TaMoN2 (P2) | r2SCAN+SOC | mean atomic volume: 10.4 A^3/atom
Hf4Se(100) slab (I-42d), 12.4 Å thin film | optB88-vdW (remark: doubtful: it includes the strain energy of another functional's geometry) | surface energy per unit area: 1.69 J/m2
BaCaZn2Ga2 (P-3m1), Cd_Ga defect, substitution level 1/8 | GGA-PBEsol | DOS within ~0.4 eV of E_F: 0.547 states/eV per atom
Fe2Co(110) slab (I4/mmm), 5.9 Å thin film | SevenNet-l3i5 (machine-learned potential) | surface energy per unit area: 3.10 J/m2